Computed values

compound  case  theory  remark  mean bond distance of the stretching bonds [angstrom]  bond-parallel Cartesian force constant k∥ between the two bonded atoms [eV/Å²]  band composition (share of the assigned motion) [%]
hydroxylated (101) face of α-cristobalite SiO2 with 4.9 OH nm⁻² present as single silanols  band of the Hf-N stretch of N bonded to two C and Hf (mixed with the rock of CH3 bonded to N; symmetric N-C stretch of CH3 bonded to N; 2 modes per cell) at the reacting site after the step B-O-H* + Hf(NMe2)4 → B-O-Hf(NMe2)3* + HNMe2 (earlier: BCl3 binds at O-H and loses Cl as HCl, then H2O replaces the grafted group's Cl with OH, releasing HCl (twice)), slab model with a cell area of 1.6 nm²  r2SCAN+rVV10  the product may have lower forms  2.034  17.6  40